formula & case & theory & remark & result \\
\hline
amorphous indium gallium zinc oxide with an atomic ratio of In:Ga:Zn = 4:1:1 & O atom (bonded to 3 In and 1 Zn; 2.96 Å from the defect) at an O vacancy with one H 2.6 Å away (charge -1; as H on metal; the missing O was bonded to 3 In and 1 Zn; the metals nearest to the vacant site are Ga at 1.7 Å, In at 1.7 Å, In at 2.5 Å, In at 2.9 Å and Zn at 3.2 Å) & LAK on r2SCAN geometries & such values missed their lab check; a learned potential made the glass; metals trap two of the electrons, and in HSE06 such forms are almost never as stable as charge +1 & ¹⁷O quadrupole coupling C_Q (eQV_zz/h) 1.87 MHz \\
amorphous oxide of Ga and Zn in the atomic ratio 5:1 & O atom (bonded to 2 Ga and 1 Zn; 3.22 Å from the defect) at interstitial H (charge -1; as a hydroxyl; nearest metals Ga at 2.5 Å, Zn at 2.5 Å, Ga at 2.6 Å, Ga at 2.7 Å and Ga at 2.9 Å) & HSE06 on r2SCAN geometries & such values missed their lab check; a learned potential made the glass; metals trap two of the electrons & ¹⁷O quadrupole coupling C_Q (eQV_zz/h) 5.80 MHz \\
amorphous In-Ga-Zn oxide (In:Ga:Zn = 1:1:4) & O atom (bonded to 2 In, 1 Ga and 1 Zn; 3.93 Å from the defect) at an O vacancy holding one H (charge -1; as H on metal; the missing O was bonded to 1 In and 2 Zn; nearest metals Zn at 1.6 Å, Zn at 1.8 Å, In at 1.8 Å, Zn at 2.8 Å and In at 2.9 Å) & HSE06 on r2SCAN geometries & such values missed their lab check; a learned potential made the glass; metals trap two of the electrons, and in HSE06 such forms are almost never as stable as charge +1 & ¹⁷O quadrupole coupling C_Q (eQV_zz/h) -2.43 MHz \\
amorphous In-Ga-Zn oxide (In:Ga:Zn = 5:1:3) & O atom (bonded to 1 In, 1 Ga and 2 Zn; 3.36 Å from the defect) at an O vacancy holding one H (charge +1; as H on metal; the missing O was bonded to 2 In and 2 Zn; nearest metals Zn at 1.9 Å, Zn at 2.0 Å, In at 2.2 Å, In at 2.4 Å and Ga at 3.3 Å) & LAK on r2SCAN geometries & such values missed their lab check; a learned potential made the glass & ¹⁷O quadrupole coupling C_Q (eQV_zz/h) -1.20 MHz \\
amorphous oxide of In and Zn in the atomic ratio 1:2 & O atom (bonded to 1 In and 2 Zn at 1.90 to 2.09 Å), defect-free quenched configuration #4 & HSE06 on r2SCAN geometries & such values missed their lab check; a learned potential made the glass & ¹⁷O quadrupole coupling C_Q (eQV_zz/h) 4.76 MHz \\
amorphous indium gallium zinc oxide with an atomic ratio of In:Ga:Zn = 2:1:2 & O atom (bonded to 1 In and 2 Ga; 3.89 Å from the defect) at interstitial H (charge +1; as a hydroxyl; nearest metals Zn at 2.5 Å, Zn at 2.5 Å, Ga at 2.5 Å, In at 2.7 Å and In at 3.2 Å) & LAK on r2SCAN geometries & such values missed their lab check; a learned potential made the glass & ¹⁷O quadrupole coupling C_Q (eQV_zz/h) 5.21 MHz \\
amorphous indium gallium zinc oxide with an atomic ratio of In:Ga:Zn = 2:3:1 & O atom (bonded to 2 In and 1 Zn at 1.96 to 2.08 Å), defect-free quenched configuration #7 & HSE06 on r2SCAN geometries & such values missed their lab check; a learned potential made the glass & ¹⁷O quadrupole coupling C_Q (eQV_zz/h) 5.00 MHz \\
amorphous indium gallium zinc oxide with an atomic ratio of In:Ga:Zn = 1:2:1 & O atom (bonded to 1 Ga and 2 Zn; 2.92 Å from the defect) at an O vacancy with one H 3.5 Å away (charge -1; as H on metal; the missing O was bonded to 1 In and 2 Ga; the metals nearest to the vacant site are In at 1.5 Å, Ga at 1.7 Å, In at 2.6 Å, Ga at 2.9 Å and Ga at 3.2 Å) & DFT-r2SCAN & such values missed their lab check; a learned potential made the glass; metals trap two of the electrons, and in HSE06 such forms are almost never as stable as charge +1; the sign means little, as η is near 1 & ¹⁷O quadrupole coupling C_Q (eQV_zz/h) 4.13 MHz; electric field gradient asymmetry parameter 0.98 \\
amorphous indium gallium zinc oxide with an atomic ratio of In:Ga:Zn = 1:3:6 & O atom (bonded to 2 Ga and 1 Zn; 3.86 Å from the defect) at interstitial H (charge -1; as a hydroxyl; nearest metals Zn at 2.4 Å, In at 2.6 Å, Ga at 2.6 Å, Ga at 2.6 Å and Zn at 2.7 Å) & DFT-r2SCAN & such values missed their lab check; a learned potential made the glass; metals trap two of the electrons, and in HSE06 such forms are almost never as stable as charge +1 & ¹⁷O quadrupole coupling C_Q (eQV_zz/h) 5.24 MHz; electric field gradient asymmetry parameter 0.19 \\
amorphous oxide of In and Ga in the atomic ratio 1:5 & O atom (bonded to 1 In and 2 Ga; 2.77 Å from the defect) at an O vacancy (charge +2; the missing O was bonded to 1 In and 2 Ga; nearest metals Ga at 2.5 Å, In at 2.7 Å, In at 3.4 Å, Ga at 3.6 Å and Ga at 3.7 Å) & HSE06 on r2SCAN geometries & such values missed their lab check; a learned potential made the glass; includes a lasting rearrangement of the glass & ¹⁷O quadrupole coupling C_Q (eQV_zz/h) 6.52 MHz \\
amorphous oxide of Ga and Zn in the atomic ratio 1:1 & O atom (bonded to 1 Ga and 3 Zn; 2.75 Å from the defect) at an O vacancy with one H 2.2 Å away (charge -1; as H on metal; the missing O was bonded to 1 Ga and 3 Zn; the metals nearest to the vacant site are Ga at 1.5 Å, Zn at 1.7 Å, Zn at 1.8 Å, Zn at 2.0 Å and Ga at 3.3 Å) & HSE06 on r2SCAN geometries & such values missed their lab check; a learned potential made the glass; metals trap two of the electrons & ¹⁷O quadrupole coupling C_Q (eQV_zz/h) 2.23 MHz \\
amorphous indium gallium zinc oxide with an atomic ratio of In:Ga:Zn = 3:1:1 & O atom (bonded to 2 In, 1 Ga and 1 Zn; 2.58 Å from the defect) at interstitial H (charge -1; as H on metal; nearest metals Zn at 1.6 Å, In at 1.9 Å, In at 2.3 Å, Zn at 3.0 Å and Zn at 3.5 Å) & DFT-r2SCAN & such values missed their lab check; a learned potential made the glass; usually not the lowest form at this charge & ¹⁷O quadrupole coupling C_Q (eQV_zz/h) -2.25 MHz; electric field gradient asymmetry parameter 0.61 \\
amorphous Ga$_2$O$_3$ & O atom (bonded to 3 Ga; 3.23 Å from the defect) at an O vacancy with one H 3.0 Å away (charge -1; as H on metal; the missing O was bonded to 3 Ga; the metals nearest to the vacant site are Ga at 1.0 Å, Ga at 1.8 Å, Ga at 2.5 Å, Ga at 3.0 Å and Ga at 3.2 Å) & LAK on r2SCAN geometries & such values missed their lab check; a learned potential made the glass; metals trap two of the electrons; includes a lasting rearrangement of the glass; the sign means little, as η is near 1 & ¹⁷O quadrupole coupling C_Q (eQV_zz/h) 4.06 MHz \\
amorphous In-Ga oxide (In:Ga = 1:1) & O atom (bonded to 1 In and 2 Ga; 3.01 Å from the defect) at an O vacancy (charge 0; the missing O was bonded to 1 In and 2 Ga; nearest metals Ga at 1.5 Å, Ga at 1.7 Å, In at 2.3 Å, In at 3.5 Å and In at 3.6 Å) & HSE06 on r2SCAN geometries & such values missed their lab check; a learned potential made the glass & ¹⁷O quadrupole coupling C_Q (eQV_zz/h) 6.10 MHz \\
amorphous oxide of In and Zn in the atomic ratio 2:1 & O atom (bonded to 1 In and 3 Zn at 1.97 to 2.11 Å), defect-free quenched configuration #4 & HSE06 on r2SCAN geometries & such values missed their lab check; a learned potential made the glass & ¹⁷O quadrupole coupling C_Q (eQV_zz/h) 2.26 MHz \\
a-InGaZnO$_4$ (low density, 5.24 g/cc) & O atom (bonded to 2 In and 2 Zn; 2.57 Å from the defect) at an O vacancy holding one H (charge -1; as H on metal; the missing O was bonded to 2 In and 1 Zn; nearest metals In at 1.5 Å, In at 1.8 Å, Zn at 2.1 Å, Ga at 3.3 Å and Zn at 3.5 Å) & DFT-r2SCAN & such values missed their lab check; a learned potential made the glass; it may ionize in a larger cell; metals trap two of the electrons, and in HSE06 such forms are almost never as stable as charge +1 & ¹⁷O quadrupole coupling C_Q (eQV_zz/h) -2.27 MHz; electric field gradient asymmetry parameter 0.85 \\
amorphous indium gallium zinc oxide with an atomic ratio of In:Ga:Zn = 3:2:1 & O atom (bonded to 2 In, 1 Ga and 1 Zn; 2.99 Å from the defect) at an O vacancy holding one H (charge +1; as H on metal; the missing O was bonded to 1 In, 1 Ga and 1 Zn; nearest metals Ga at 1.8 Å, In at 2.1 Å, Zn at 2.3 Å, Ga at 3.1 Å and In at 3.7 Å) & DFT-r2SCAN & such values missed their lab check; a learned potential made the glass & ¹⁷O quadrupole coupling C_Q (eQV_zz/h) -2.51 MHz; electric field gradient asymmetry parameter 0.57 \\
amorphous In-Zn oxide (In:Zn = 1:3) & O atom (bonded to 1 In and 3 Zn; 3.67 Å from the defect) at interstitial H (charge +1; as a hydroxyl; nearest metals Zn at 2.4 Å, Zn at 2.4 Å, Zn at 2.5 Å, Zn at 2.5 Å and In at 3.0 Å) & LAK on r2SCAN geometries & such values missed their lab check; a learned potential made the glass; includes a lasting rearrangement of the glass & ¹⁷O quadrupole coupling C_Q (eQV_zz/h) -1.32 MHz \\
amorphous oxide of Ga and Zn in the atomic ratio 2:1 & O atom (bonded to 3 Ga at 1.85 to 1.89 Å), defect-free quenched configuration #6 & HSE06 on r2SCAN geometries & such values missed their lab check; a learned potential made the glass & ¹⁷O quadrupole coupling C_Q (eQV_zz/h) 6.06 MHz \\
amorphous In$_2$O$_3$ & O atom (bonded to 4 In at 2.16 to 2.23 Å) (the lower in coupling of 2 such), defect-free quenched configuration #7 & HSE06 on r2SCAN geometries & such values missed their lab check; a learned potential made the glass & ¹⁷O quadrupole coupling C_Q (eQV_zz/h) 1.79 MHz \\
amorphous oxide of In and Ga in the atomic ratio 2:1 & O atom (bonded to 3 In and 1 Ga; 3.63 Å from the defect) at an O vacancy with one H 2.8 Å away (charge -1; as H on metal; the missing O was bonded to 2 In and 2 Ga; the metals nearest to the vacant site are In at 1.8 Å, Ga at 1.9 Å, In at 2.2 Å, Ga at 2.5 Å and Ga at 3.6 Å) & DFT-r2SCAN & such values missed their lab check; a learned potential made the glass; metals trap two of the electrons, and in HSE06 such forms are almost never as stable as charge +1; includes a lasting rearrangement of the glass; the sign means little, as η is near 1 & ¹⁷O quadrupole coupling C_Q (eQV_zz/h) -3.67 MHz; electric field gradient asymmetry parameter 0.93 \\
amorphous indium gallium zinc oxide with an atomic ratio of In:Ga:Zn = 2:1:3 & O atom (bonded to 2 In and 1 Ga; 3.54 Å from the defect) at interstitial H (charge +1; as a hydroxyl; nearest metals Zn at 2.4 Å, In at 2.5 Å, Zn at 2.7 Å, In at 2.7 Å and Ga at 3.0 Å) & DFT-r2SCAN & such values missed their lab check; a learned potential made the glass; includes a lasting rearrangement of the glass & ¹⁷O quadrupole coupling C_Q (eQV_zz/h) 5.31 MHz; electric field gradient asymmetry parameter 0.41 \\
amorphous oxide of Ga and Zn in the atomic ratio 1:2 & O atom (bonded to 4 Zn; 2.98 Å from the defect) at an O vacancy holding one H (charge -1; as H on metal; the missing O was bonded to 1 Ga and 3 Zn; nearest metals Zn at 1.3 Å, Ga at 1.7 Å, Zn at 2.0 Å, Zn at 2.1 Å and Zn at 3.2 Å) & DFT-r2SCAN & such values missed their lab check; a learned potential made the glass; it may ionize in a larger cell; metals trap two of the electrons, and in HSE06 such forms are almost never as stable as charge +1 & ¹⁷O quadrupole coupling C_Q (eQV_zz/h) 2.24 MHz; electric field gradient asymmetry parameter 0.89 \\
amorphous oxide of In and Ga in the atomic ratio 1:2 & O atom (bonded to 1 In and 2 Ga; 2.92 Å from the defect) at interstitial H (charge -1; as a hydroxyl; nearest metals Ga at 2.4 Å, Ga at 2.6 Å, In at 2.6 Å, Ga at 2.7 Å and In at 3.0 Å) & HSE06 on r2SCAN geometries & such values missed their lab check; a learned potential made the glass; metals trap two of the electrons, and in HSE06 such forms are almost never as stable as charge +1 & ¹⁷O quadrupole coupling C_Q (eQV_zz/h) 5.03 MHz \\